Co-doped Σ9 (114)[1-10] symmetric tilt grain boundary in bcc W, replacing W, 2.35 solute atoms per nm²
functional: LDA
remark: the functionals differ on the solute's moment
magnetic moment of the Co solute: 0.00 μB

a-In–Ga–Zn–O with cation ratio In:Ga:Zn = 5:1:6, O atom (neighbours Zn at 1.97 Å (which has 4 O), Zn at 2.06 Å (5 O), In at 2.09 Å (6 O)), melt-quench model no. 3, without defects, 1 eV smearing, energy calibration from the experimental ZnO peak position
functional: LAK with a full core hole on r²SCAN geometries
remark: such values missed their lab check; a learned potential made the glass
onset of the O K-edge absorption (where the cross-section reaches 0.25 Mb): 531.28 eV
centroid of the O K-edge absorption (over 528 to 548 eV): 538.12 eV
peak energy of the O K-edge absorption (1st of 5 peaks): 532.9 eV
peak energy of the O K-edge absorption (2nd of 5 peaks): 535.7 eV
peak energy of the O K-edge absorption (3rd of 5 peaks): 538.5 eV
peak energy of the O K-edge absorption (4th of 5 peaks): 541.8 eV

α-alumina in R-3c, #167, substitutional La impurity at the Al site, q = 0
functional: r²SCAN
remark: such values missed their lab check
initial-state O 1s binding-energy shift from the perfect crystal (mean over 3 atoms 2.1 Å from the defect's centre): -0.38 eV
initial-state O 1s binding-energy shift from the perfect crystal (mean over 3 atoms 2.5 Å from the defect's centre): -0.43 eV
initial-state O 1s binding-energy shift from the perfect crystal (mean over 3 atoms 2.9 Å from the defect's centre): 0.33 eV
initial-state O 1s binding-energy shift from the perfect crystal (mean over 3 atoms 3.1 Å from the defect's centre): 0.17 eV

the gas-phase dissociative ionization e⁻ + ZnCl(acac) → Zn(acac)⁺ + Cl + 2 e⁻, acac: acetylacetonato
functional: PBE0-D3(BJ)//ωB97X-D3(BJ)
remark: not checked against measurements
thermochemical threshold energy at 0 K: 11.36 eV

the reaction AlH(acac)* → AlH* + acac* on Cu(111), acac: acetylacetonate
functional: r²SCAN+rVV10//rev-vdW-DF2
remark: the same calculation in rev-vdW-DF2 missed its lab check
activation barrier from the adsorbed reactant: 2.04 eV

a-BN (sp²), one He atom, at one cell's limiting aperture, a ring window of 7 B and 7 N atoms, centered 2.01 Å from the closest atom of the undeformed glass, nearest contact He–N 2.16 Å
functional: r²SCAN on r²SCAN+rVV10 geometries
remark: not checked against measurements; the glass is a bond-switching model
barrier to permeation (highest point of the easiest path through the glass, relative to the free gas): 1.10 eV
barrier to diffusion (highest point of the easiest path through the glass, relative to the lowest site): 1.11 eV

a free-standing (111) film of 5 cation layers cut from polar orthorhombic (Pca21) HfO2, polar axis c, with 1 × (O²⁻ added on the positive face and O²⁻ taken off on the negative face) per 45 Å² cell
functional: LDA on r²SCAN+rVV10 geometries
remark: not checked against measurements; includes the effect of the field from its faces' net charge
excess energy per surface area (mean of both faces, relative to the crystal): 1.748 J/m²
energy relative to the bulk monoclinic (P21/c) phase: 538.7 meV per cation
energy change from the bare film (per pair of charges put on the faces, negative if favorable): 0.445 eV

a-HfO2/a-In3GaZn2O8 stack, model's only O atom bonded to two Ga, one Hf and one In in the amorphous In3GaZn2O8 in a stack
functional: PBEsol on HSE06 geometries
remark: atoms' shifts narrowly missed their lab check; one small model of the interface
initial-state O 1s binding-energy shift (relative to the mean line inside the amorphous In3GaZn2O8): 0.18 eV

aqueous reaction SiF3-NHSiH3 + NH2O⁻ (Si–N scission, SiN_x cluster model), associative attack at 1 molar etchant, with 3 more water molecules included explicitly
functional: LC-ωPBE-D3(BJ)/SMD//B3LYP-D4
remark: this method missed its lab check; ωB97M-V's Si-N barriers are far below those from measured etch rates
Gibbs energy barrier at 25 °C (largest rise from the reactants or any minimum reached first): 40.5 kJ/mol
log10 of the Eyring rate per bond in s⁻¹ (25 °C, 1 mol/L of etchant): 5.7

P substituting for Al at the (112)[1-10] symmetric tilt grain boundary in θ-CuAl2, 1.21 solute atoms per nm²
functional: r²SCAN
remark: not checked against measurements; may include another fault beside the boundary; a lower structure may exist
segregation energy from the same sort of site in bulk CuAl2 (negative if bound) (most stable site): -0.28 eV

a-In-Zn-O (cation ratio In:Zn = 1:3), O atom (bonded to 1 In and 3 Zn; 3.60 Å from the defect) at an O vacancy holding one H (charge -1; as H on metal; the missing O was bonded to 1 In and 3 Zn; nearest metals Zn at 1.5 Å, Zn at 2.0 Å, Zn at 2.1 Å, In at 2.1 Å and In at 3.5 Å)
functional: LAK on r²SCAN geometries
remark: such values missed their lab check; a learned potential made the glass; it may ionize in a larger cell; metals trap two of the electrons, and in HSE06 such forms are almost never as stable as charge +1
quadrupole coupling C_Q of ¹⁷O: 2.12 MHz

non-crystalline SiO2 with 4.1 surface OH groups per square nanometer, reaction [C4H9O3P]H* + HfCl4 → [C4H9O3P]HfCl3* + HCl at a full inhibitor layer of butylphosphonic acid (bound by BuPO3H2 + OH* → PC4H10O3* + H2O; 3.4 per nm²), lateral cell area: 1.45 nm²
functional: ωB97M-V//r²SCAN+rVV10
remark: not checked against measurements; a chelated product may be lower; one patch of a glass that a learned potential made; the separated products may be too high; the slab has a lower form
reaction energy (from the separated reactants to the separated products): -1.07 eV